DFT results

HSE06 hybrid DFT run on NiRhP (space group P31m), arsenic on the phosphorus site (AsP) (3-fold site), 1 of 9 replaced finished: electronic density of states near the Fermi level (within about 0.4 eV) = 0.276 states/eV per atom
HSE06 hybrid DFT run on Sr5Pb3F (space group Fmmm) finished: electronic density of states near the Fermi level (within about 0.4 eV) = 0.499 states/eV per atom
r2SCAN meta-GGA run on Al5AuNi2 (space group P2) finished: electronic density of states near the Fermi level (within about 0.4 eV) = 0.289 states/eV per atom
rVV10 run on 2H-tantalum diselenide (space group P6_3/mmc), iron on the tantalum site (FeTa), 1 of 8 replaced finished: electronic density of states near the Fermi level (within about 0.4 eV) = 0.504 states/eV per atom, spin polarisation near the Fermi level = -0.54 %, cell spin magnetic moment = 0.702 μB, maximum spin magnetic moment on a single atom = 0.147 μB
DFT (PBEsol) run on La3Pt4Ga4 (space group C2/m) finished: electronic density of states near the Fermi level (within about 0.4 eV) = 0.493 states/eV per atom
DFT (PBEsol) run on TiRu2NiAl2 (space group P4mm), Hf substituting for Ti, 1 in 4 finished: electronic density of states near the Fermi level (within about 0.4 eV) = 0.427 states/eV per atom
r2SCAN meta-GGA run on GaZnAu6 (space group C2/m), neutral vacancy on the gold sublattice (VAu) (next to 12 Au), 32-atom supercell (remark: doubtful) finished: electronic density of states near the Fermi level (within about 0.4 eV) = 0.253 states/eV per atom
r²SCAN+rVV10 run on PtSn2TiSe8 (space group P1), neutral vacancy on the selenium sublattice (VSe) (site 3 of 8), 24-atom supercell finished: electronic density of states near the Fermi level (within about 0.4 eV) = 0.178 states/eV per atom